Calculated properties

otherwise H-passivated (110) surface of Si, band of the Ge-H stretch of GeH bonded to two Ge (one mode per cell) at the reacting site after the step GeH3* → GeH* + H2(g) (at two bonded surface atoms (Ge-GeH3 and Ge-H)), A_cell = 1.3 nm²; rev-vdW-DF2 (remark: the product may have lower forms); harmonic wavenumber: 1826 cm-1